Simulation summary

Calculations on the (331) surface of Ba2ZnMoO6 (Fm-3m) with DFT-r2SCAN (remark: may be polar) yield a surface energy of 1.03 J/m².
With r2SCAN+rVV10, we obtain for the PdSe(100) surface (P4₂/m) a surface energy of 1.05 J/m².
Calculations on the BaLiSb(10-12) surface (P6₃/mmc) with DFT-r2SCAN yield a surface energy of 0.58 J/m².
Calculations on the (112) surface of ThPt2Si2 (P4/nmm) with DFT-r2SCAN yield a surface energy of 1.45 J/m².
Calculations on the Fe₄ScSi₂(211) surface (Pnnm) with DFT-r2SCAN yield a surface energy of 2.12 J/m².
With r2SCAN+rVV10, we obtain for the HgBiO₂Cl(100) surface (P2₁/m) a surface energy of 0.37 J/m².
Calculations on the (001) surface of CsMnAs (P4/nmm) with r2SCAN+rVV10 yield a surface energy of 0.15 J/m².
With DFT-r2SCAN, we obtain for the ZnMgSi₂P₄(100) surface (I-4) a surface energy of 1.07 J/m².
With DFT-r2SCAN, we obtain for the PtMg₃(11-20) surface (P6₃cm) a surface energy of 1.02 J/m².
Calculations on the Nb₃Ho₂Si₄(110) surface (P2₁/c) with DFT-r2SCAN yield a surface energy of 2.16 J/m².
With DFT-r2SCAN, we obtain for the (21-30) surface of Tb6FeBi2 (P-62m) a surface energy of 0.92 J/m².
With DFT-r2SCAN, we obtain for the Pd₂Ge(101) surface (I4/mmm) a surface energy of 0.96 J/m².